According to optB88-vdW, AgCuCoSn (space group Pmmm) (strained +3% in shear between [010] and [100]) (remark: without LO-TO splitting) has an ω<sub>max</sub>(Γ) of 211 cm-1.
At the MACE-MPA-0 (machine-learned potential) level, TaNi6As (space group P4/mmm) (remark: without LO-TO splitting) shows an ω<sub>max</sub>(Γ) of 234 cm-1.
At the PET-OMat-S (machine-learned potential) level, MoRu<sub>12</sub> (space group Im-3) (remark: without LO-TO splitting) shows an ω<sub>max</sub>(Γ) of 244 cm-1.
At the rigid-ion Morse (force field) level, BaSrZr<sub>2</sub>O<sub>6</sub> (space group R3m) (remark: doubtful; without LO-TO splitting) shows an ω<sub>max</sub>(Γ) of 953 cm-1.
At the SevenNet-0 (machine-learned potential) level, Ta<sub>4</sub>RuCo<sub>7</sub> (space group P2/m) (remark: without LO-TO splitting) shows an ω<sub>max</sub>(Γ) of 279 cm-1.
At the PET-OMat-S (machine-learned potential) level, CaLaGaPb (space group Amm2) (remark: without LO-TO splitting) shows an ω<sub>max</sub>(Γ) of 159 cm-1.
At the PET-MAD-S 1.6 (machine-learned potential) level, Lu3Sb2Te (space group P63/mmc) (remark: without LO-TO splitting) shows an ω<sub>max</sub>(Γ) of 156 cm-1.
At the MACE-MPA-0 (machine-learned potential) level, Mn<sub>5</sub>P<sub>3</sub> (space group I4/mcm) (remark: without LO-TO splitting) shows an ω<sub>max</sub>(Γ) of 397 cm-1.
At the LDA level, HfFe<sub>5</sub> (space group F-43m) (remark: without LO-TO splitting) shows an ω<sub>max</sub>(Γ) of 425 cm-1.
At the r²SCAN level, Cd<sub>2</sub>PtO<sub>4</sub> (space group Cmmm) (remark: without LO-TO splitting) shows an ω<sub>max</sub>(Γ) of 554 cm-1.
At the rVV10 level, C<sub>3</sub>H<sub>20</sub>N<sub>4</sub>S<sub>10</sub> (space group Fmm2) (under 1 GPa) (remark: without LO-TO splitting) shows an ω<sub>max</sub>(Γ) of 3070 cm-1.
At the PET-OMat-S (machine-learned potential) level, TaWN<sub>2</sub> (space group P-6m2) (biaxially strained by -1.2% in the (0001) plane) (remark: without LO-TO splitting) shows an ω<sub>max</sub>(Γ) of 446 cm-1.
At the PET-OMat-S (machine-learned potential) level, Ti<sub>2</sub>CdCl<sub>4</sub> (space group C2/m) (remark: without LO-TO splitting) shows an ω<sub>max</sub>(Γ) of 384 cm-1.
At the MACE-MPA-0 (machine-learned potential) level, Mn<sub>4</sub>FeGe (space group Cmmm) (remark: without LO-TO splitting) shows an ω<sub>max</sub>(Γ) of 226 cm-1.
According to LDA, CSe2 (space group P42/mnm) (at 4 GPa) (remark: without LO-TO splitting) has an ω<sub>max</sub>(Γ) of 1298 cm-1.
According to PET-OMat-S (machine-learned potential), MgAg2SiS2TeSe (space group Cc) (remark: without LO-TO splitting) has an ω<sub>max</sub>(Γ) of 562 cm-1.
According to PET-OMat-S+D3(BJ) (machine-learned potential), LaCdGeI (space group R-3m) (remark: without LO-TO splitting) has an ω<sub>max</sub>(Γ) of 188 cm-1.
According to SevenNet-0 (machine-learned potential), Hf6AlGa (space group P-6m2) (remark: without LO-TO splitting) has an ω<sub>max</sub>(Γ) of 210 cm-1.
According to GGA-PBEsol, CuYS2 (space group P-4m2) (remark: without LO-TO splitting) has an ω<sub>max</sub>(Γ) of 316 cm-1.
According to rVV10, CTe2 (space group Pbcn) (at 0.5 GPa) (remark: without LO-TO splitting) has an ω<sub>max</sub>(Γ) of 1058 cm-1.
According to PET-OMAD-S (machine-learned potential), Cu<sub>3</sub>AgCd<sub>2</sub>Si<sub>2</sub>Se<sub>8</sub> (space group C2) (remark: without LO-TO splitting) has an ω<sub>max</sub>(Γ) of 410 cm-1.
At the MACE-MPA-0+D3(BJ) (machine-learned potential) level, Li<sub>2</sub>SnBr<sub>6</sub> (space group P-31m) (remark: without LO-TO splitting) shows an ω<sub>max</sub>(Γ) of 291 cm-1.
According to MACE-MPA-0 (machine-learned potential), BaLu<sub>2</sub>O<sub>4</sub> (space group Fd-3m) (remark: without LO-TO splitting) has an ω<sub>max</sub>(Γ) of 553 cm-1.
According to PET-MAD-S 1.6 (machine-learned potential), Pd<sub>4</sub>Au<sub>5</sub> (space group C2/m) (remark: without LO-TO splitting) has an ω<sub>max</sub>(Γ) of 167 cm-1.
At the MACE-MPA-0 (machine-learned potential) level, LiAgGe<sub>2</sub> (space group P-6m2) (remark: without LO-TO splitting) shows an ω<sub>max</sub>(Γ) of 362 cm-1.
According to PET-OMat-S (machine-learned potential), FeNi<sub>5</sub>As (space group P4/mmm) (remark: without LO-TO splitting) has an ω<sub>max</sub>(Γ) of 293 cm-1.
According to MACE-MPA-0 (machine-learned potential), Tl2NbBr6 (space group C2/m) (remark: without LO-TO splitting) has an ω<sub>max</sub>(Γ) of 197 cm-1.
At the r²SCAN level, Nb<sub>7</sub>Ti (space group I4/mmm) (remark: without LO-TO splitting) shows an ω<sub>max</sub>(Γ) of 223 cm-1.
At the LDA level, cubic CsHgCl3 (space group Pm-3m) (remark: without LO-TO splitting) shows an ω<sub>max</sub>(Γ) of 257 cm-1.
According to GGA-PBEsol, antiperovskite Cu<sub>4</sub>N (remark: without LO-TO splitting) has an ω<sub>max</sub>(Γ) of 623 cm-1.
According to SevenNet-l3i5 (machine-learned potential), Rb<sub>2</sub>MoBr<sub>5</sub>I (space group I4mm) (remark: without LO-TO splitting) has an ω<sub>max</sub>(Γ) of 215 cm-1.
According to r²SCAN, indium bismuthide (space group P4/nmm) (biaxially strained by +1.5% in the (100) plane) (remark: without LO-TO splitting) has an ω<sub>max</sub>(Γ) of 135 cm-1.